Computed values

formula & symmetry & method & L* value & CIELAB a* & b* & C* (CIELAB color) \\
\hline
AgIn5Te8 & F-43m, no. 216 & r2SCAN+rVV10 & 67 & 1 & -5 & 5 \\
PtCu2Au & Cmmm, no. 65 & r2SCAN meta-GGA & 84 & 0.00 & 6 & 6 \\